Simulation summary

Q: What does DFT (r2SCAN) give for CoNiCuAl3 (space group P3m1) (biaxial ε∥ = -0.8%, (11-20) plane)?
A: The resistivity ρ at 300 K is 8.2 μΩ·cm.

Q: What does DFT (PBEsol) give for BaMgAu (space group P-6m2)?
A: The bulk modulus B0 is 34 GPa.

Task: estimate the hybrid DFT (HSE06) result for Ca3Te2Se (space group Immm) (remark: without LO-TO splitting).
Answer: highest-frequency Γ mode without LO–TO splitting 194 cm⁻¹

Task: estimate the DFT (r2SCAN) result for BaAg2Br8 (space group I422) (remark: doubtful: it relaxed to a cell whose proportions differ from the given one's by over 8%).
Answer: hole effective mass (harmonic mean over directions) 2.881 m₀, G_VRH 3.45 GPa, E_Hill 9.64 GPa, C11 23.78 GPa and C12 12.86 GPa

Q: What does PET-OMat-S (machine-learned potential) give for TaRhCo4 (space group F-43m)?
A: The bulk modulus B0 is 205 GPa.

Task: estimate the hybrid DFT (HSE06) result for Cd3MgSe4 (space group R3m).
Answer: volume per atom 28.3 Å^3/atom

Q: What does DFT (r2SCAN) give for CdZn7Se2Te6 (space group Pmm2) (biaxial ε∥ = +0.8%, (010) plane) (remark: without LO-TO splitting)?
A: The highest-frequency Γ mode without LO–TO splitting is 204 cm⁻¹.

Task: estimate the r²SCAN+rVV10 result for W2Cr3Fe (space group Amm2).
Answer: volume per atom 12.9 Å^3/atom

Q: What does DFT (PBEsol) give for Ta2CrMn2Co (space group C2/m)?
A: The bulk modulus B0 is 273 GPa.

Q: What does DFT (r2SCAN) give for Al4SnO8 (space group C2/m)?
A: The hole effective mass (harmonic mean over directions) is 3.911 m₀ and the maximum phonon frequency at Γ (simulation cell) is 872.9 cm⁻¹.

Q: What does DFT (r2SCAN) give for Zr3MnO (space group Pm-3m) (-3% axial strain along [110] at fixed cross-section)?
A: The lowest optical phonon frequency at Γ (imaginary shown as negative) is 144.4 cm⁻¹.

Q: What does hybrid DFT (HSE06) give for Sr2HgO2Br2 (space group C2/m)?
A: The calculated direct gap Eg,dir is 4.949 eV.

Task: estimate the optB88-vdW result for La2Rh (space group R-3m) (remark: without LO-TO splitting).
Answer: highest-frequency Γ mode without LO–TO splitting 130 cm⁻¹

Q: What does SevenNet-0 (machine-learned potential) give for TiPtNiZn (space group I-4m2) (remark: doubtful: it relaxed to a cell whose proportions differ from the given one's by over 8%)?
A: The C44 is 38.74 GPa and the Poisson's ratio νH in the Hill approximation is 0.428.

Task: estimate the DFT (PBEsol) result for Ta3Nb2Zn (space group P4/mmm).
Answer: ρ0λ within the basal plane 6.329 10⁻¹⁶ Ω m², c-axis resistivity scaling figure of merit (ρ0λ) 15.55 10⁻¹⁶ Ω m², Poisson's ratio νH in the Hill approximation 0.358, longitudinal sound velocity vl (polycrystalline) 4.513 km/s, vt (polycrystal) 2.124 km/s and Debye temperature from elastic constants 277.2 K

Task: estimate the DFT (PBEsol) result for TiZrW2N4 (space group Amm2).
Answer: volume per atom 10.3 Å^3/atom

Q: What does DFT (PBEsol) give for BaSrHf3S8 (space group Cm)?
A: The low-frequency dielectric constant is 19.6.

Task: estimate the HISS result for Mn2N (space group P63/mmc) (at 6 GPa).
Answer: density of states N(E) averaged over approximately EF ± 0.2 eV 0.300 states/eV per atom

Q: What does DFT (r2SCAN) give for In2Ga2AlAs5 (space group I-4m2)?
A: The hole effective mass (harmonic mean over directions) is 0.117 m₀, the G_VRH is 38.09 GPa, the E_Hill is 95.99 GPa, the C11 is 125.2 GPa and the C12 is 25.19 GPa.

Q: What does rSCAN give for ScVF6 (space group Fm-3m)?
A: The spin polarization around the Fermi energy is 100 % and the maximum atom-resolved spin moment is 1.830 μ_B.

Task: estimate the DFT (PBEsol) result for Ti2AgCuGa2 (space group P-6m2) (at 12 GPa) (remark: without LO-TO splitting).
Answer: highest-frequency Γ mode without LO–TO splitting 311 cm⁻¹

Task: estimate the DFT (r2SCAN) result for stannite Zn2CuInS4 (space group I-42m) (remark: doubtful).
Answer: low-frequency dielectric constant 9.6

Q: What does hybrid DFT (HSE06) give for FePt2Ni (space group P4/mmm) (biaxial ε∥ = -0.5%, (001) plane)?
A: The calculated band gap Eg is 0.00 eV.

Task: estimate the DFT (PBEsol) result for Ni2AuPb (space group Fm-3m).
Answer: enthalpy of formation 0.10 eV per atom